{"formula": "SbSeCl", "sg": "Pm", "xc": "HISS+SOC", "remark": "doubtful: it includes the strain energy of another functional's geometry", "energy relative to the ordered P21/m structure [meV/atom]": 130.1}